* hcp Ru(0001) / L12 Al3Li(111) junction, from bottom to top, 4:1 cell coincidence, strain no more than 2.3%, close-packed rows aligned: DFT-PBEsol (remark: the same calculation in r2SCAN missed its lab check; an idealized interface) W_adh, Al3Li on Ru 4.51 J/m²
* B1/fcc heterointerface with TiN(001) ∥ Al(111), from bottom to top, 10:12 cell coincidence, strain no more than 3%, close-packed rows aligned: DFT-r2SCAN (remark: this method missed its lab check; an idealized interface) work of adhesion between TiN (bottom) and Al (top) 0.96 J/m²